Simulation summary

| Compound | Symmetry | System | Functional | Remark | Result |
|---|---|---|---|---|---|
| SiH3N(CH3)2* → SiH2N(CH3)2* + H* step on RhSi(011) with Si termination, MnP prototype, axes b < a < c, and 10.1 F per nm² preadsorbed | - | 1.58 nm² cell | harmonic transition-state theory on rev-vdW-DF2 | this method missed its lab check on clean surfaces' barriers; the layer has a lower arrangement that the search missed; the surface itself rearranges; counts from the reactant's rearranged layer; may include a further rebuilding of the surface; any barrier to entering the layer is left out; may be too fast, as any rise to the separated fragments isn't counted | log10 γ (reaction probability per gas-phase collision with the surface, no blocking by the layer, 300 °C) 0.0 |
| surface reaction Al(C2H5)(ads) + H(ads) → Al(ads) + C2H6(ads) on Al-terminated Ni2Al3(10-11) | - | - | rev-vdW-DF2 | - | Al–C distance in the transition state, breaking bond 2.25 Å; length of the forming C-H bond in the transition state 1.53 Å; imaginary frequency of the transition state (magnitude, rigid slab) 1351 cm-1; net atomic Bader charges summed over the adsorbate in the transition state -0.32 e; zero-point energy correction to the forward activation energy -0.04 eV |
| wurtzite gallium(III) nitride | - | beryllium–boron defect pair (Be_Ga–B_Ga), in its lowest form at each charge | DFT-HSE06 | the pair may not be bound; not checked against measurements | (0/-) CTL above the VBM 0.93 eV; pressure coefficient of ε(0/-1) − EV -25 meV/GPa; pressure coefficient of the (0/-1) transition level relative to the conduction band, as depth below the CBM 63 meV/GPa |
| α-cristobalite SiO2(101) surface with 4.9 single silanol groups per nm² | - | band of the Hf-N stretch of NH2 bonded to Hf (mixed with the motion of the slab's own bonds; one mode per cell) at the reacting site after the step O-HfCl3* + NH3 → O-HfCl2(NH2)* + HCl (earlier: HfCl4 binds at O-H and loses Cl as HCl), 1.6 nm² cell | rev-vdW-DF2 | not checked against measurements; the product may have lower forms; less sure, as it couples to atoms that were held | infrared intensity per cell for polarization perpendicular to the surface 5.9 km/mol |
| hydroxylated monoclinic HfO2(001), with 7.6 bridging OH per nm², then modified (OH replaced by Cl: 0.9 per nm²) | - | recoil ejection of Cl from the surface, kick along the outward normal to the Cl atom, which has 2 Cl-Hf bonds to the surface and is outermost, 1.06 nm² cell at 0 K | r2SCAN molecular dynamics | not checked against measurements; it probably comes clear as an ion, and the cost of making it neutral is counted | estimated outward translational energy of the desorbed Cl atom after a recoil of 6.525 eV 0.06 eV |
| the aqueous cleavage of the Ge-Si bond of GeH2(SiH3)-SiH3 (a cluster model of SiGe) by OH⁻ | - | 4 further explicit waters, etchant at 1 mol/L, direct path with no adduct | r2SCAN-D4/SMD//B3LYP-D4 | this method missed its lab check; no saddle was found, so a constrained structure stands in for it | G(TS1) − G(separated reactants) at 25 °C (forming Ge–O and breaking Ge–Si with H transfer) 126.5 kJ/mol |
| β-silicon nitride | - | sulfur-for-nitrogen substitution, 2c (on the threefold axis) N site, charge -1, no free-carrier scattering, 1e20 defects/cm³ | r2SCAN + T-matrix and Boltzmann transport | this method missed its lab check on dopants that give free carriers; the defect's scattering is probably a little low; this method makes the pure crystal's conductivity far too high | in-plane (⊥ c) lattice thermal conductivity at 300 K 79.5 W m-1 K-1; κph(300 K) along c 150 W m-1 K-1 |
| single C atom inserted into amorphous Ti35Si22N43 | - | in one cell, at the most stable site, with nearby atoms Si 1.88, Ti 2.04, Ti 2.05, Ti 2.22, Ti 2.22 Å away, without zero-point energy | RPBE on rescaled r2SCAN geometries | not checked against measurements; a site's energy may be too low, if the glass itself settled; a cell of the glass isn't fully settled; a most stable site has a host atom moved to another place, and a lower one may have been missed; a learned potential made the glass | lowest-energy-site solution energy per atom vs. diamond 0.11 eV |
| CoSi | P213 | added P atom, having taken the site of one Si, which it pushed off | RPBE + defect scattering theory | not checked against measurements; only the initial slope, as a whole at.% may add far less; may not be converged with the cell's size; less reliable, as a host atom has left its site | residual resistivity per atomic percent in the dilute limit 2340 μΩ cm per at.% |
| SiC | F-43m | in uniaxial strain normal to (110), lateral lattice held | DFT-PBEsol | not checked against measurements | uniaxial-strain ideal strength σ_ideal at the first Cauchy stress maximum 55.7 GPa; engineering strain corresponding to the ideal tensile strength 27 % |
| thermal Mo ALD on Mo(321) with [MoO2(acac)2] as precursor and O3 as co-reactant | - | doses: 10 Pa for 2 s then 100 Pa for 10 s, with 5 s purges, acac: acetylacetonate | a mean-field microkinetic model on RPBE//rev-vdW-DF2 (worse than guessing on published processes) | this model missed its lab check; every site acts as a step edge in the model; the precursor already loosens a ligand as it lands; the model has no sink for the precursor's carbon, so any that stays limits growth; saturation is unsure, as dense layers rebuild the surface; no growth of Mo, with solid Mo4O11 favoured; that may be false, as this functional puts deposition too far uphill | net number of Mo atoms deposited per unit area per cycle at 100 °C 0.00 atoms/nm²; net number of Mo atoms deposited per unit area per cycle at 200 °C 0.00 atoms/nm²; net number of Mo atoms deposited per unit area per cycle at 300 °C 0.00 atoms/nm²; net number of Mo atoms deposited per unit area per cycle at 400 °C 0.00 atoms/nm² |
| Pd in place of one Ta atom 4.0 Å below the Al-terminated Al3Ta(110) surface | - | - | r2SCAN+rVV10 on rescaled rev-vdW-DF2 geometries | the same calculation in rev-vdW-DF2 missed its lab check on pure metals | substitution energy of Pd for Ta relative to bulk Pd and bulk Ta 0.28 eV |
| reaction Ti(N(CH3)2)4* + H* → Ti(N(CH3)2)3* + HN(CH3)2* on Si/Ti-terminated C54-TiSi2(131) (axes a < b < c) | - | - | harmonic transition-state theory on optB88-vdW//rev-vdW-DF2 | the same calculation in rev-vdW-DF2 missed its lab check on barriers; only an estimate, as no saddle converged | log10 of the forward rate constant in site⁻¹ s⁻¹ at 200 °C and unit coverages 6.5; log10 of the forward rate constant in site⁻¹ s⁻¹ at 300 °C and unit coverages 8.0; log10 of the forward rate constant in site⁻¹ s⁻¹ at 400 °C and unit coverages 9.0; log10 of the site-normalized backward rate constant in s⁻¹ at unit coverages, 300 °C -9.4 |
| (2×1)-reconstructed Si(100) surface with each dimer atom capped by a single H | - | band of the bend of SiH bonded to three Si (8 modes per cell) at the reacting site before the step Si-H* + Hf(OMe)4 → Si-Hf(OMe)3* + MeOH, 1.2 nm² cell | r2SCAN+rVV10 | - | harmonic vibrational frequency of the band's lowest mode 600 cm-1; ν̃_harm of the band's highest-wavenumber component 635 cm-1 |
| N-for-Si substitution near the SiO2/Si(001) interface | - | 2.9 Å into the Si from interface 2, at a site bonded to 4 Si | TASK | one site in one model; the same calculation in HSE06 missed its lab check | effective correlation energy U_eff at charge state 0 0.82 eV |
| (101) facet of anatase TiO2, fluorinated with 10.3 F per nm² | - | reaction Ti* + F* + HCOOH(g) → Ti(HCOO)* + HF(g) at a top Ti atom (originally bonded to 4 O and 2 F), 1.16 nm² cell | ωB97M-V//r2SCAN+rVV10 | not checked against measurements | reaction energy of the ligand's uptake 0.41 eV |
| amorphous indium-gallium oxide (1:5 In:Ga) | - | O atom (bonded to 1 In and 2 Ga at 1.85 to 2.48 Å), defect-free, quenched sample 6 | LAK on r2SCAN geometries | such values missed their lab check; a learned potential made the glass | C_Q(¹⁷O) 4.36 MHz |
| AlN(0001), with OH on three in four of the top Al atoms and H2O on the rest | - | recoil ejection of Al(OH) from the surface, kick along the outward normal to the group Al(OH) as a whole, which has 3 Al-N bonds to the surface and whose Al lies 2.28 Å below the highest atom, 1.00 nm² cell at 0 K, one trajectory after a recoil of 12.62 eV | r2SCAN molecular dynamics | may be off, as the trajectory didn't conserve energy well | surface-normal KE of Al(OH) at 120.03 fs 0.55 eV; surface-normal KE of Al(OH) at 150.03 fs 0.61 eV; surface-normal KE of Al(OH) at 181.53 fs 0.62 eV |
| H3PO4-aided aqueous hydrolysis of Si-O in Si(CF3)(OH)2-OSiH3, a cluster model of a low-κ film or a silane monolayer | - | 3 further explicit waters, etchant at 1 mol/L, associative path | PBE0-D3(BJ)/SMD//B3LYP-D4 | this method missed its lab check | complexation free energy at 25 °C (reactant complex minus separated reactants) 7.5 kJ/mol; free energy of the Si–O bond-forming transition state TS1 relative to the isolated reactants at 25 °C 42.7 kJ/mol; Gibbs free energy at 25 °C of adduct intermediate Int1 referenced to the infinitely separated reactants 41.7 kJ/mol; ΔG(separated reactants → TS2) at 25 °C with 2 H transfers in TS2 53.4 kJ/mol; ΔG(separated reactants → adduct Int2) at 25 °C 43.9 kJ/mol; relative Gibbs energy of the third transition state (hydrogen transfer, 25 °C, separated reactants = 0) 51.1 kJ/mol |
| gaseous SnH3(NH2) | - | name: amidotrihydridotin | binary-encounter-Bethe (BEB) theory on G0W0 levels//ωB97X-D3(BJ) | not checked against measurements | total ionization cross section at an incident electron energy of 10 eV 0.0270 Å²; total ionization cross section at an incident electron energy of 12 eV 0.298 Å²; total ionization cross section at an incident electron energy of 15 eV 1.55 Å²; total ionization cross section at an incident electron energy of 20 eV 3.60 Å²; total ionization cross section at an incident electron energy of 30 eV 6.25 Å²; total ionization cross section at an incident electron energy of 50 eV 8.00 Å² |
| sinoite (disilicon dinitride oxide) | - | vacancy–carbon defect pair (V_N–C_N), charge +2, atom: C with 3 Si at 1.70 to 1.81 Å, part of the defect | HSE06 ΔSCF on r2SCAN geometries | such values missed their lab check | C 1s binding energy minus that of carbon substituting for nitrogen in charge state -1 3.12 eV |
| 6-layer stack of BN in Ab Bc Ca Bc Ab Bc stacking | - | sites lettered from the bottom, anions in capitals | rev-vdW-DF2 with spin-orbit coupling | not checked against measurements | calculated E_gap 4.1 eV |
| O vacancy near the interface of nitrided SiO2 on 4H-SiC(11-20) | - | 0.6 Å into the amorphous SiO2 from interface 1, at a site bonded to 2 Si | TASK | one site in one model; the defect moves or rebonds away from this site; the same calculation in HSE06 missed its lab check | effective correlation energy U_eff at charge state -1 -1.95 eV |
| alpha-SnO | P4/nmm | F on O's site next to interstitial H, charge +2 | DFT-r2SCAN | such values missed their lab check, which had only other elements | initial-state Sn 3d core-level binding energy shift relative to the pristine crystal for an atom 3.8 Å from the defect center 0.40 eV; initial-state Sn 3d core-level binding energy shift relative to the pristine crystal for an atom 4.1 Å from the defect center 0.56 eV |
| gaseous CF3CH2 | - | name: 2,2,2-trifluoroethyl radical | binary-encounter-Bethe (BEB) theory on G0W0 levels//ωB97X-D3(BJ) | this method missed its lab check | peak electron-impact total ionization cross section (TICS) 7.45 Å² |
| aluminum | #225 | solute Si atoms | optB86b-vdW on r2SCAN geometries | the same calculation in r2SCAN missed its lab check on differences between solutes | activation energy for vacancy-mediated diffusion at equilibrium, referenced to the most stable site 0.96 eV |
| pristine RuO2(110) | - | ordered monolayer of the phosphonic acid C4H11O3P (R-PO(OH)2 → RPO3H* + H*, R = butyl, H* on a surface anion) | optB88-vdW on rev-vdW-DF2 geometries | not checked against measurements; r2SCAN+rVV10's magnetism here may be an artefact; a small difference, which magnifies errors; at one density or more, not every molecule is bonded to the surface; at one density or more, a proton has passed between the heads, so the equation gives their average form; at one density or more, without spin, though the layer may be magnetic | ΔE per added molecule (3.40 → 5.10 molecules/nm², ΔE < 0 favorable) -1.7 eV |
| adlayer of cod on Al/Cu-terminated θ-CuAl2(101) | - | 1.88 nm² cell, cod: 1,5-cyclooctadiene | optB88-vdW//rev-vdW-DF2 | not checked against measurements; the surface itself rearranges; a forced packing, past saturation | average E_ads at 3.7 adsorbates/nm², negative for exothermic adsorption -0.46 eV |
| rutile SnO2 | P42/mnm | Tc on Sn's site, charge 0, spin 3/2, about D2h symmetry, nucleus: Tc with 6 O at 2.02 to 2.03 Å, part of the defect and with the most spin | DFT-HSE06 | - | net spin within the atom's Voronoi cell 2.450 electrons; net s-electron spin within the atom's projector augmented-wave sphere 0.011 electrons; p-orbital spin population in the atom's PAW sphere 0.007 electrons; d-projected spin magnetization within the atom's PAW sphere 2.326 electrons; f component of the site's PAW-sphere spin magnetisation 0.002 electrons |
| one H substituting for O in amorphous In-Sn-Zn oxide (In:Sn:Zn = 1:1:1) | - | charge 0, with H bonded to Zn at 1.60 Å, Zn at 1.73 Å, and 2.68 Å from the nearest O | DFT-r2SCAN | a learned potential made the glass | QB(H) -0.44 e |
| alpha-Al2O3 | R-3c | Hf on Al's site next to Zn on Al's site, charge -1, spin 1/2, about C1 symmetry, nucleus: Al with 6 O at 1.81 to 2.00 Å, 3.27 Å from the atom with the most spin | r2SCAN on HSE06 geometries | - | aluminum-27 nuclear quadrupole coupling eQV_zz/h -3.68 MHz; net spin within the atom's Voronoi cell 0.006 electrons |
| reaction Ni(CH3CH(CH2)CH3)Cl* → Ni(CH3C(CH2)CH3)Cl* + H* on Al-terminated NiAl(100) | - | - | harmonic transition-state theory on rev-vdW-DF2 | this method missed its lab check on barriers; a bond is so stretched that an adsorbate may be little more than its pieces; the barrier may be too low, as DFT didn't follow the whole path | log10 of the site-normalized backward rate constant in s⁻¹ at unit coverages, 300 °C 7.2 |